Al3PAsSb (P3m1) (same cell size and shape as Ga3PAsSb) was studied in MACE-MPA-0 (machine-learned potential), where its Hill-averaged shear modulus GH equals 30.78 GPa, its Hill Young's modulus EH equals 79.74 GPa, its elastic stiffness c11 equals 110.5 GPa, its elastic stiffness c12 equals 42.74 GPa, its elastic stiffness c13 equals 38.91 GPa and its elastic stiffness c33 equals 122.2 GPa.